DFT results

Task: estimate the r²SCAN result for Ti5N6 (Cmme, #67).
Answer: theoretical density 4.83 g/cm3, energy relative to the most stable decomposition products 56 meV/atom, cohesive energy of the solid 6.49 eV per atom and DOS at the Fermi level 0.21 per eV per atom

Task: estimate the r²SCAN result for NdCoOsSi2 (I-4m2) (remark: 4f moments left out).
Answer: magnetization M 0.00 μB/atom

Task: estimate the HSE06 result for Mg4CaO5 (I4/m, #87).
Answer: calculated lowest direct bandgap 5.99 eV

Task: estimate the r²SCAN result for Ru5Rh7 (R3m).
Answer: enthalpy of formation 0.00 eV per atom